Simulation summary

crystal  space group  system  method  result
V2ReS6  Cm  +1.5% uniaxial strain along [010], other dimensions held  HSE06+D3(BJ)  N(E) within ~0.2 eV of EF 0.320 states/eV per atom
MgGa2SiAs4  Fmm2  -  evGW0@r2SCAN  computed bandgap energy 1.73 eV